DFT results

* HfO2 on Ge(001), Ge atom (bonded to 1 P at 2.40 Å and 3 Ge at 2.44 to 2.47 Å; bonded to the added P; 1.9 Å into the Ge from the interface) at a Ge dangling bond (backed by two Ge and one O) with P in place of the Ge (charge 0; 0.3 Å into the Ge from the interface) in a stack: PBEsol ΔSCF on HSE06 geometries (remark: atoms' shifts narrowly missed their lab check; one small model of the interface; includes a wider rearrangement of the stack) core-level Ge 2p binding-energy shift (relative to the mean line inside the Ge without the defect) -0.07 eV, initial-state part of the Ge 2p shift (relative to the mean line inside the Ge without the defect) -0.09 eV, final-state (screening) part of the Ge 2p shift (relative to the mean line inside the Ge without the defect) 0.02 eV
* gaseous Mg(NH2)(NHtBu), name: amido(tert-butylamido)magnesium: ωB97M-V//ωB97X-D3(BJ) N 2p share of the orbital emptied by vertical ionization 84 %, C 2p share of the orbital emptied by vertical ionization 8 %, root-mean-square radius of the orbital emptied by vertical ionization 1.4 Å
* molybdenum [Im$\bar{3}$m], substitutional Cu-S pair (both on Mo sites), 108-site cell, d$_{pair}$ = 3.06 Å, site-to-site distance 3.15 Å, 4 host neighbors in common: RPBE on rescaled r2SCAN geometries (remark: the same calculation in r2SCAN missed its lab check on indium's pairs in Cu and Ag) binding energy (positive if they attract) 0.235 eV
* gaseous Ga2(C7H10F6NO2)2(Me)4 in the saturated vapor over solid Ga2(C7H10F6NO2)2(Me)4 (C7H10F6NO2 has SMILES COCCNCC([O-])(C(F)(F)F)C(F)(F)F), molecular crystal, space group P21/c, 2 formula units per primitive cell, hypothetical packing copied from the In analogue: r2SCAN+rVV10//rev-vdW-DF2 (remark: the same calculation in rev-vdW-DF2 missed its lab check on differences between like compounds; melting and decomposition are ignored; the molecule's bonds changed as the crystal relaxed, so its structure may be wrong; the molecule's bonding changes as it leaves the crystal) mole fraction (at the temperature where the vapor pressure is 1 Torr) 1.3e-07
* diamond (carbon), point defect Pd$_\text{C}$, charge 0, spin 1, about C3v symmetry, nucleus: C with 4 C at 1.51 to 1.56 Å and 1 Pd at 2.49 Å, 2.49 Å from the atom with the most spin, mean of 3 alike: DD-PBE0 on HSE06 geometries isotropic ¹³C hyperfine coupling a -6.31 MHz, axial ¹³C hyperfine coupling b (A∥ = a + 2b) 0.40 MHz, net spin on the atom (in its Voronoi cell) -0.003 electrons
* reaction Al(C$_{2}$H$_{5}$)$_{2}$I* → Al(C$_{2}$H$_{5}$)I* + C$_{2}$H$_{5}$* on Al-terminated D0₂₃-ZrAl$_{3}$(110): r2SCAN+rVV10//rev-vdW-DF2 (remark: the same calculation in rev-vdW-DF2 missed its lab check; no saddle, as the path falls straight to the products; a reactant or product has no intact minimum; further bonds break past the saddle) energy of the proposed path's top relative to the gas-phase reactant -1.85 eV
* 4H-carborundum, C$_\text{Si}$–Si$_\text{C}$ pair, 4H polytype, charge +1, spin 1/2, on the hexagonal site of C and the quasi-cubic site of Si, about Cs symmetry, nucleus: Si with 3 C at 1.86 to 1.87 Å and 1 Si at 2.21 Å, 2.21 Å from the atom with the most spin: HSE06 (remark: the isotropic part lacks core polarization) isotropic ²⁹Si hyperfine coupling a 10.1 MHz, axial ²⁹Si hyperfine coupling b (A∥ = a + 2b) 0.51 MHz
* individual Zr adatom at the Al(111) B-step with triangular microfacets: r2SCAN+rVV10 (remark: the adatom is metastable, as it's lower once it enters or rearranges the surface) distance to the nearest Al atom (at the step's foot) 2.71 Å, magnitude of its Hirshfeld spin moment (at the step's foot) 0.00 μB